At the PBEsol+DMFT level, delafossite PdCoO2 (R-3m) (at p = 5 GPa) shows a largest lasting moment of a d shell in the paramagnet of 0.052 μB, a largest instantaneous moment of a d shell of 1.028 μB and a mass enhancement of the quasiparticles of 1.211.
At the GGA-PBEsol level, CuBS2 (I-42d) (+2.25% biaxial strain in the (100) plane) shows a static dielectric constant of 10.
At the HSE06 level, MgCdSnS3 (P3m1) (under biaxial strain of +1% in the (11-20) plane, other dimensions fixed) shows a mean distance to the nearest neighbour of 2.727 Å, a shortest distance from Mg to its first shell of neighbours of 2.657 Å and a longest distance from Mg to its first shell of neighbours of 2.702 Å.
At the r²SCAN level, Cs4CuAg3Po4 (I-42m) shows a density of 6.451 g/cm³, a mean distance to the nearest neighbour of 3.211 Å, a lattice constant a of 7.280 Å, a lattice constant c of 17.05 Å, a mean distance from Ag to its 4 nearest neighbours of 3.022 Å and a mean distance from Cu to its 4 nearest neighbours of 2.882 Å.
According to PBEsol+DMFT, BaNiSe3 (P6_3/mmc) has a largest lasting moment of a d shell in the paramagnet of 0.093 μB, a largest instantaneous moment of a d shell of 0.992 μB and a mass enhancement of the quasiparticles of 1.070.
At the HSE06 level, Sn2CuIn (P4/mmm) (remark: doubtful: it includes the strain energy of another functional's geometry) shows a formation energy of 0.2 eV/atom.
According to GGA-PBEsol, CrRh (P4/mmm) has a formation energy of 0.0 eV/atom.
At the GGA-PBEsol level, Ir2ZnSi (P4/mmm) shows a bulk modulus of 239 GPa.